Simulation summary

1. AlInIr$_{4}$Mn$_{2}$ [P4/mmm, No. 123]: GGA-PBEsol lowest optical phonon at the zone centre (negative if imaginary) 85.42 cm⁻¹